First-principles data

Compound & Symmetry & System & Theory & Remark & Surface energy [J/m²] \\
\hline
NiPt & Pmma & (001) surface & r2SCAN & - & 1.77 \\
(21$\bar{3}$1) NaFeSe$_2$ surface & R3 & - & r2SCAN+rVV10 & may be polar & 0.45 \\
(10$\bar{1}$4) AcNi$_2$Ge surface & R$\bar{3}$m & no spin & r2SCAN & - & 1.07 \\
(100) TiMoCo$_2$Ge$_2$ surface & P$\bar{4}$m2 & no spin & r2SCAN+rVV10 & may be polar & 2.88 \\
Ca2Si & Fm-3m & (110) surface & r2SCAN & - & 0.73 \\
S & R-3 & (01-12) surface & r2SCAN+rVV10 & - & 0.16 \\
(331) MgPtTe surface & F$\bar{4}$3m & - & r2SCAN+rVV10 & - & 0.89 \\
(101) Ba$_2$Nb$_5$O$_9$ surface & P4/mmm & - & r2SCAN & - & 1.48 \\
(100) stibnite-type BiSbSe$_3$ surface & - & - & r2SCAN+rVV10 & - & 0.23 \\
(40$\bar{1}$) Cu$_2$NiCl$_6$ surface & C2/m & - & r2SCAN+U & - & 0.09 \\
(111) Cr$_6$PdGa$_4$ surface & Cmc2$_1$ & - & r2SCAN & - & 1.58 \\
GeTcO4 & P2/c & (120) surface & r2SCAN & - & 1.70 \\